{"formula": "hexagonal Zr4AlC2Sb", "sg": "P-6m2", "xc": "DFT-LDA", "DOS within ~0.4 eV of EF [states/eV per atom]": 0.424}
{"formula": "tetragonal GdZnAsO", "sg": "P4/nmm", "case": "neutral Zn monovacancy (VZn), 32-atom cell", "xc": "r2SCAN meta-GGA", "remark": "doubtful", "net spin magnetic moment per cell [Bohr magnetons]": 55.78, "largest local spin magnetic moment μ_spin [Bohr magnetons]": 6.914}
{"formula": "tetragonal In3Te(110) surface", "sg": "P4/mmm", "case": "11.1 Å film", "xc": "r2SCAN+SOC", "work function φ [eV]": 4.11}
{"formula": "orthorhombic Rb4Au2SbBi", "sg": "Amm2", "case": "Mn-for-Au substitution (MnAu), 1 in 8", "xc": "RS-DDH", "calculated highest occupied to lowest unoccupied eigenvalue gap [eV]": 0.701, "net spin magnetic moment per cell [Bohr magnetons]": 4, "largest local spin magnetic moment μ_spin [Bohr magnetons]": 4.257}
{"formula": "triclinic Ag7Cu2(100) surface", "sg": "P-1", "case": "9.3 Å film", "xc": "DFT (PBEsol)", "work function φ [eV]": 4.33}
{"formula": "orthorhombic Cu2SiSSe2", "sg": "Cmc21", "xc": "MACE-MPA-0 (machine-learned potential)", "remark": "without LO-TO splitting", "top zone-centre optical mode [1/cm]": 402}
{"formula": "Rh2Ni3", "case": "(001) film, about 13 Å thick ({110} on the underlying cubic axes), with Co for the outermost Ni", "xc": "r2SCAN meta-GGA", "magnetic moment per atom [Bohr magnetons per atom]": 1.11}
{"formula": "rhombohedral BaCaRu2O8", "sg": "R-3", "case": "neutral O monovacancy (VO) (3-fold site), 36-atom cell", "xc": "r2SCAN+D3(BJ)-ATM", "net spin magnetic moment per cell [Bohr magnetons]": 12, "largest local spin magnetic moment μ_spin [Bohr magnetons]": 1.000}
{"formula": "orthorhombic ordered In0.875Al0.125Sb", "sg": "Amm2", "case": "neutral Al antisite on the In site (AlIn) (site 2 of 4), 32-atom cell, from the pure elements", "xc": "SevenNet-0 (machine-learned potential)", "defect formation enthalpy ΔHf [eV]": -0.12}
{"formula": "Au8Sb", "case": "(110) film, about 13 Å thick, with Ag for the outermost Au", "xc": "DFT (PBEsol)", "DOS within ~0.2 eV of EF [states/eV per atom]": 0.353}
{"formula": "monoclinic CoCu3Sn6(001) surface", "sg": "P21/c", "case": "18.2 Å film", "xc": "DFT (PBEsol)", "work function φ [eV]": 4.31}
{"formula": "rhombohedral ScZrPSe(11-20) surface", "sg": "R3m", "case": "7.3 Å film", "xc": "r2SCAN meta-GGA", "work function φ [eV]": 3.50}
{"formula": "orthorhombic NbMoSi", "sg": "Pnma", "xc": "r2SCAN meta-GGA", "cell length a [Å]": 6.802, "cell length b [Å]": 3.386, "c lattice constant [Å]": 8.065, "mass density [g/cm3]": 7.758, "mean nearest-neighbour distance [Å]": 2.524, "separation of the closest pair of atoms [Å]": 2.473}
{"formula": "InGa2PSb2", "sg": "Cm", "case": "(010) surface, 4.2 Å film", "xc": "r2SCAN meta-GGA", "specific surface energy [J/m²]": 0.43}
{"formula": "RhCoAl2", "sg": "Fm-3m", "case": "(110) surface, 12.3 Å film", "xc": "r2SCAN meta-GGA", "mean nearest-neighbour distance [Å]": 2.472, "separation of the film's two opposite outermost atomic planes [Å]": 10.46, "separation of the closest pair of atoms [Å]": 2.406}
{"formula": "monoclinic TaV2N(001) surface", "sg": "C2/m", "case": "11.3 Å film", "xc": "r2SCAN meta-GGA", "remark": "doubtful", "DOS within ~0.2 eV of EF [states/eV per atom]": 0.605, "spin polarization near EF [%]": -4.24, "largest local spin magnetic moment μ_spin [Bohr magnetons]": 2.191}
{"formula": "cubic TiMnPtAl", "sg": "F-43m", "case": "Sc-for-Ti substitution (ScTi), 1 in 8", "xc": "r2SCAN+rVV10", "remark": "doubtful: the run may have ended in a false, metastable or unconverged electronic or spin state", "substitution energy E_sub [eV]": 1.66}
{"formula": "WSSe", "sg": "Pnma", "case": "sheet, 2 layers", "xc": "r2SCAN+D3(BJ)", "remark": "doubtful", "average electron effective mass [m₀]": 0.63}
{"formula": "monoclinic RuInO4(001) surface", "sg": "P2/c", "case": "5.2 Å film", "xc": "HSEsol", "remark": "not the ground state", "calculated E_gap [eV]": 1.47}
{"formula": "tetragonal RuRh2Ga3(110) surface", "sg": "P4/mmm", "case": "8.5 Å film", "xc": "HSE06 hybrid DFT", "DOS within ~0.2 eV of EF [states/eV per atom]": 0.323}
{"formula": "β-Li3TaO4", "sg": "C2/c", "case": "Ru substituting for Ta, 1 in 4", "xc": "r2SCAN meta-GGA", "remark": "doubtful: differences from other cells or methods may come from unequal k-meshes, smearings or other settings", "largest local spin magnetic moment μ_spin [Bohr magnetons]": 1.682}
{"formula": "CrRhNi6", "sg": "P-6m2", "case": "Pd substituting for Ni (site 1 of 2), 1 in 18", "xc": "r2SCAN meta-GGA", "DOS within ~0.4 eV of EF [states/eV per atom]": 1.192, "spin polarization near EF [%]": -17.79, "net spin magnetic moment per cell [Bohr magnetons]": 23.3, "largest local spin magnetic moment μ_spin [Bohr magnetons]": 2.939}
{"formula": "rhombohedral LaYGeSe(11-20) surface", "sg": "R3m", "case": "4.2 Å film", "xc": "DFT (PBEsol)", "CBM depth below vacuum [eV]": 3.13}
{"formula": "hexagonal PdAg(11-20) surface", "sg": "P-6m2", "case": "4.2 Å film", "xc": "DFT (PBEsol)", "DOS within ~0.2 eV of EF [states/eV per atom]": 0.859}